DFT results

F-covered Ru(10-10) at a coverage of 2.2 F atoms/nm², starting from the clean surface, reaction 1/2 F2(g) → F(surface), 0.92 nm² supercell by RPBE//r2SCAN+rVV10 (remark: r2SCAN+rVV10 missed its lab check; not fully relaxed; r2SCAN+rVV10's magnetism here may be an artefact) → ΔE_r averaged over coverage from 0 to this value -3.08 eV, coverage-averaged reaction energy, 1.1 nm⁻² → this coverage -3.08 eV
intermediate in the gas-phase ligand-exchange reaction AlF3 + SnCl4 → AlClF2 + SnCl3F, in the singlet state, with the new bonds and those yet to be cleaved by PW6B95-D3(BJ)//ωB97X-D3(BJ) (remark: not checked against measurements) → enthalpy at 298 K with respect to the infinitely separated reactants -71.2 kJ mol⁻¹
α-quartz silicon dioxide, (Al_Si–Sn_Si) defect complex, charge 0, spin 1/2, about C1 symmetry, nucleus: O with 1 Si at 1.59 Å and 1 Al at 1.69 Å, 2.67 Å from the atom with the most spin by DFT-HSE06 (remark: HSE06, which gave the structure, may spread the hole too far) → ¹⁷O A-tensor eigenvalue of smallest magnitude 5.73 MHz, oxygen-17 hyperfine interaction tensor eigenvalue with the middle absolute value 6.09 MHz, principal component of A(¹⁷O) with the largest absolute value -17.4 MHz, core-polarization contribution to the ¹⁷O isotropic hyperfine coupling constant 6.37 MHz
amorphous form of Ga2O3, Ga atom (neighbours O at 1.86, 1.96, 1.97, 1.97 and 2.01 Å; nearest metal Ga at 3.04 Å; 4.2 Å from the defect) at an O vacancy holding one H (charge 0; as H on metal; the missing O was bonded to 4 Ga; nearest metals Ga at 1.7 Å, Ga at 2.2 Å, Ga at 2.2 Å, Ga at 2.3 Å and Ga at 3.4 Å) by HSE06 on r2SCAN geometries (remark: a learned potential made the glass; this form is never the stable one in HSE06) → s-projected atomic spin population (PAW sphere) 0.004 electrons, p-orbital spin population in the atom's PAW sphere 0.003 electrons, spin-up minus spin-down d occupation in the atom's PAW sphere 0.001 electrons
hydroxylated anatase TiO2 (001) facet with 4.7 singly coordinated OH groups per nm², surface O atom (bonded to H and 2 Ti, and to Ti of the adsorbate; donating an H bond to O; 1.2 Å below the adsorbate-free surface's top heavy atom) beside the adsorbed product of the step O-H* + Ti(OEt)4 → O-Ti(OEt)3* + EtOH, adsorbed at an areal density of 0.78/nm² by r2SCAN ΔSCF on r2SCAN+rVV10 geometries (remark: its lab check passed, but had no case like this; the real surface's full reconstruction is left out; the product may have lower forms) → binding energy E_b of the oxygen 1s level with respect to the vacuum level of the surface without adsorbates (calibrated to one measured line) 537.05 eV, E_B(O 1s) − E_B(substrate O 1s) 1.40 eV, initial-state contribution to the O 1s core-level shift relative to the substrate peak 0.28 eV, final-state (screening) contribution to the O 1s binding energy shift from the substrate line 1.12 eV
monoclinic HfO2(-111) with hydroxyl coverages of 2.3 OH/nm² (terminal) and 2.3 OH/nm² (bridging), reaction O-H* + Mn(iPr-amd)2 → O-Mn(iPr-amd)* + HiPr-amd (first ligand exchange; iPr-amd = N,N'-diisopropylacetamidinato), 1.31 nm² supercell by transition-state theory on rev-vdW-DF2//r2SCAN+rVV10 (remark: r2SCAN+rVV10 missed its lab check on barriers; a barrierless path may exist; crowded by its periodic images; the products lie above the transition state) → log10 of the rate coefficient in s⁻¹ for crossing the barrier out of the adsorbed state at 100 °C 11.1, log10 of the rate coefficient in s⁻¹ for crossing the barrier out of the adsorbed state at 200 °C 11.5, log10 of the rate coefficient in s⁻¹ for crossing the barrier out of the adsorbed state at 300 °C 11.7, log10 of the rate coefficient in s⁻¹ for crossing the barrier out of the adsorbed state at 400 °C 11.9
an intermediate of the gas-phase ligand exchange W(CH3)6 + AlH3 → WH(CH3)5 + AlH2(CH3), singlet, with both the old and the new bonds by ωB97X-D3(BJ) → length of the W–C bond that is cleaved in the reaction 2.41 angstrom, tungsten-carbon bond order from Mayer analysis for the bond that the reaction breaks 0.58, length of the Al–H bond that is cleaved in the reaction 1.68 angstrom, aluminum-hydrogen bond order from Mayer analysis for the bond that the reaction breaks 0.36, W-H internuclear distance for the bond formed in going from reactants to products 1.80 angstrom, MBO of the W–H bond that forms in the reaction 0.55
hydroxyl-terminated α-Al2O3(0001) (15.3 μ-OH/nm²), band of the antisymmetric Mo-Cl stretch of Cl bonded to Mo (2 modes per cell) at the reacting site before the step O-MoCl4* + H2O → O-MoCl3(OH)* + HCl (earlier: MoCl5 binds at O-H and loses Cl as HCl), 1.4 nm² surface cell by r2SCAN+rVV10 (remark: such values missed their lab check in r2SCAN+rVV10; less sure, as it couples to atoms that were held) → minimum harmonic wavenumber among the band's modes 373 cm⁻¹, highest harmonic frequency in the band 386 cm⁻¹
non-crystalline Ga-Zn oxide of metal composition Ga:Zn = 2:1, O atom (neighbours Ga at 1.85 Å (which has 5 O), Zn at 1.88 Å (4 O), Zn at 1.95 Å (4 O)), pristine, quenched model 7, 1 eV broadening, energies calibrated against the measured ZnO peak by r2SCAN with half a core hole (remark: such values missed their lab check; a learned potential made the glass) → O K-edge absorption threshold (taken at a cross-section of 0.25 Mb) 532.27 eV, O K-edge XAS centroid (528–548 eV) 539.01 eV, O K-edge XANES peak energy (peak 1 of 3) 535.1 eV, position of the 2nd of 3 oxygen K-edge absorption peaks 537.4 eV, O K-edge photoabsorption peak location (no. 3 of 3) 541.1 eV
cassiterite (stannic oxide), Au_Sn defect, charge 0, spin 1/2, about C2h symmetry, nucleus: Sn with 6 O at 2.05 to 2.07 Å, 5.73 Å from the atom with the most spin, mean of 4 alike by r2SCAN on HSE06 geometries → Voronoi atomic spin population ρ 0.000 electrons
near-interface V_Ga for Si3N4 on polar-face Al0.25Ga0.75N, distance into Al0.25Ga0.75N from interface 1 of 5.8 Å, interface 1 being the metal-polar (0001) face of Al0.25Ga0.75N against Si3N4, neighbours 4 N by DFT-HSE06 (remark: one site in one model; the defect moves or rebonds away from this site; this method missed its lab check) → a_iso (14N, atom with the most spin, q = +4) 27.7 MHz
otherwise uncovered Si(001)-2×1 surface, one Ge atom buried just below the reacting site, reaction SiH3* → SiH2* + H* (decomposition of an adsorbed fragment; the group's H moves to a surface Si atom that is three or more bonds from its site) at the two atoms of one dimer (Si-SiH3 and Si-H), 2.36 nm² supercell by rev-vdW-DF2//r2SCAN+rVV10 (remark: r2SCAN+rVV10 missed its lab check on barriers; a bare dimer is flat rather than buckled in some state; a spin crossing wasn't calculated; a structure isn't fully relaxed) → activation energy 1.05 eV, energy barrier of the reverse step 0.31 eV